DFT results

YPt₂Au₃ in Imm2, #44 / r2SCAN meta-GGA / energy of formation: -0.65 eV/atom
Ge₄SbTe₅ in Immm, #71 / r²SCAN+rVV10 / energy of formation: 0.01 eV/atom
Ni₆SbAs in P4/mmm, #123 / r2SCAN meta-GGA / energy of formation: -0.09 eV/atom
TlYbI₃ in Cmcm, #63 / r²SCAN+rVV10 / energy of formation: -1.34 eV/atom
TaNi₂Te₂Se in P2₁/m, #11 / r²SCAN+rVV10 / energy of formation: -0.46 eV/atom
Tl₂SmErSe₄ in P2/m, #10 / r²SCAN+rVV10 / energy of formation: -1.60 eV/atom
Ca₂Ag₄Zn₅ in Fmmm, #69 / r2SCAN meta-GGA / energy of formation: -0.21 eV/atom
Na₅Pu₃O₁₂ in P6̄2m, #189 / r2SCAN meta-GGA / energy of formation: -2.41 eV/atom